Computed values

r2SCAN+U predicts that Ni2PuO6 (space group Pnnm, no. 58) has a formation energy of -1.66 eV per atom.

r2SCAN+rVV10 shifted to the HSE06 gap gives SrAg2NpBr8 (space group P-1, no. 2) a principal refractive index at 589 nm (33° from b) of 2.02, a principal index of refraction at λ = 589 nm with vibration direction 23° from c of 2.11 and a 589 nm refractive index along an indicatrix axis inclined at 43° to a of 2.34.

r2SCAN gives recoil-free γ-ray resonance absorption by ruthenium-99 in Nb5Ru6Cu (space group Immm, no. 71) an average isomer shift relative to Ru metal of -0.05 mm/s.

r2SCAN predicts that Cs2TcF6 (space group P-3m1, no. 164) has a modulus of the technetium nuclear quadrupole coupling e²Qq/h of 5.16 MHz, a Tc NQR frequency ν_NQR (highest line) of 0.860 MHz, a Vzz(F) of 10.5 ×10²¹ V/m² and an asymmetry parameter of the electric field gradient at F of 0.06.

r2SCAN predicts that La4ZnAl3 (space group R-3m, no. 166) has a DOS(EF) of 0.65 per eV per atom.

r2SCAN gives La3Ni2Cu4 (space group C2/m, no. 12) a cell volume per atom of 20.1 Å^3/atom.

r2SCAN+rVV10 shifted to the HSE06 gap gives Rb2AgNbSe4 (space group Fddd, no. 70) a zero-frequency electronic refractive index of 2.30, a high-frequency dielectric constant ε∞ of 5.28, a refractive index at 589 nm of 2.51, an optical birefringence (λ → ∞) of 0.113, a birefringence (λ = 589 nm) of 0.148 and a threshold energy for direct absorption of 1 per micrometer of 2.73 eV.

r2SCAN gives TaCrGa (space group Imma, no. 74) a Bader partial charge averaged over Ta sites of 0.56 e, a Bader partial charge averaged over Cr sites of 0.08 e and a Bader partial charge averaged over Ga sites of -0.64 e.

r2SCAN predicts that Mg2Ir3PtSi4 (space group P-4m2, no. 115) has a real dielectric function ε1(633 nm) of -3.9 and an ε2 at 633 nm of 22.

r2SCAN predicts that Fe3Pd4Cu2 (space group C2/m, no. 12) has a ρλ product along the least favorable axis of 15.8 ×10⁻¹⁶ Ω m² and a spin polarisation of the current of 58 %.

r2SCAN gives ZrPd4As2 (space group P4_2/mnm, no. 136) a modulus of the arsenic nuclear quadrupole coupling e²Qq/h of 44.2 MHz and an As NQR frequency ν_NQR (highest line) of 22.2 MHz.

r2SCAN+U gives Cs2KFeOF5 (space group I4mm, no. 107) an electron band mass of 4.90 m_e.